[r²SCAN+rVV10] La2AgCu3 (space group Fmmm), Pd substitutional on Ag, 1 in 6: density of states within about 0.4 eV of the Fermi energy = 0.634 states/eV per atom
[rev-vdW-DF2] cubic perovskite BaMoO3: density of states within about 0.4 eV of the Fermi energy = 0.427 states/eV per atom
[r²SCAN-L] Y8ZnP3Te4 (space group R-3m), neutral interstitial P, 32-atom cell: density of states within about 0.4 eV of the Fermi energy = 0.423 states/eV per atom
[r2SCAN meta-GGA] B19 TiPd (space group Pmma), (100) surface, 6.8 Å film (remark: doubtful): work function = 4.03 eV
[HSE06+D3(BJ)] As2Te3 (space group C2/m): theoretical electronic band gap = 0.35 eV; vs measured: As2Te3 (amorphous): optical gap 0.83 eV (298 K, Tauc gap)
[HSE06 hybrid DFT] Mg5ZnO6 (space group R32), N substitutional on O (site 1 of 3), 1 in 24 (remark: doubtful): theoretical width of the largest electronic gap close to E_F = 2.429 eV
[DFT (PBEsol)] Ru5AuGa6 (space group Immm) (remark: without LO-TO splitting): ω_max(Γ) = 252 1/cm
[rev-vdW-DF2] Sc4Cu2ZnAl (space group R-3m), (11-20) surface, 11.6 Å film: work function = 4.01 eV
[r2SCAN meta-GGA] Ir3InB (space group Pm-3m), neutral B vacancy, 40-atom cell: density of states within about 0.4 eV of the Fermi energy = 0.394 states/eV per atom
[r²SCAN+D3(BJ)] PtSSe (space group R-3m), P substitutional on Se, 1 in 8: lattice parameter a = 3.623 angstrom, c-axis lattice parameter = 31.17 angstrom, average distance from the impurity site to the 3 nearest atoms = 2.388 angstrom, lattice volume change on a per-atom basis = -2.736 %
[r2SCAN meta-GGA] La2AgSi3 (space group Fmmm), neutral La-site vacancy (next to 2 Ag and 10 Si), 24-atom cell: density of states within about 0.4 eV of the Fermi energy = 0.425 states/eV per atom
[vdW-DF3-opt2] BaRh2Sn (space group P63/mmc), (10-10) surface, 11.8 Å film: density of states within about 0.2 eV of the Fermi energy = 0.784 states/eV per atom
[PET-OMat-S+D3(BJ) (machine-learned potential)] Ga5Al3P2As6 (space group Pm), neutral antisite As on the P sublattice (next to 1 Al and 3 Ga), 32-atom cell, from the pure elements: energy of formation = 0.24 eV
[DFT (PBEsol)] FePt2Ni8 (space group C2/m) (remark: without LO-TO splitting): ω_max(Γ) = 272 1/cm
[HISS] GaAlSe3, neutral Al-site vacancy in a sheet, 60-atom cell (remark: doubtful): E_vac − E_VBM = 6.52 eV
[DFT-LDA] YMoO3 (space group Pnma), (100) surface, 11.8 Å film (remark: not the ground state): net magnetic moment μ = 0.28 Bohr magnetons per atom